Formula & Symmetry & Case & Functional & Remark & Result \\
\hline
CoMg$_4$ & Pm-3m & - & r2SCAN & - & bulk modulus 45 GPa \\
MnRhCoSi & F-43m & - & r2SCAN & - & V/N 12.2 Å³/atom \\
(11-20) WCo surface & R-3m & 6.7 Å thick layer & EAM (force field) & - & γ$_{surf}$ 2.53 J m⁻² \\
Mo$_3$Al$_8$ & C2/m & - & r2SCAN & - & electronic density of states near the Fermi level (within about 0.4 eV) 0.163 states/eV per atom \\
In6TeS3Se2 & Cm & sheet, 1 layer & rev-vdW-DF2 & - & electron effective mass m* 0.20 m_e \\
V2CSn MAX phase & P63/mmc & (11-20) surface, 7.7 Å film & HSE06 & - & WF 4.01 eV \\
Zr$_2$TaSe$_6$ & - & neutral tantalum vacancy defect (VTa) in a sheet, 36-atom supercell & r2SCAN & - & electronic density of states near the Fermi level (within about 0.4 eV) 0.219 states/eV per atom \\
quadruple perovskite CaPd$_3$V$_4$O$_{12}$ & - & gallium at the vanadium position (Ga$_{\mathrm{V}}$), site fraction 1/8 & PBEsol+DMFT & - & largest long-lived d-shell local moment in the paramagnetic state 0.825 μB; maximum equal-time d-shell moment 1.623 μB \\
Sr4O3 & P-43m & - & PBEsol & - & bulk modulus 44 GPa \\
Pd$_2$Co$_8$Ni & C2/m & - & HSE06 & doubtful: the cell isn't fully relaxed & electronic density of states near the Fermi level (within about 0.4 eV) 0.339 states/eV per atom; spin polarisation of the electronic states near the Fermi level -32.81 %; largest on-site spin moment 2.346 μB \\
(10-10) RuZn$_2$Si surface & P6$_3$/mmc & 10.3 Å thick layer & LDA & - & WF 4.63 eV \\
(1 0 0) LaPd$_4$Sn$_2$ surface & P4$_2$/mnm & 8.0 Å thick layer & r2SCAN & - & electronic density of states near the Fermi level (within about 0.2 eV) 0.488 states/eV per atom \\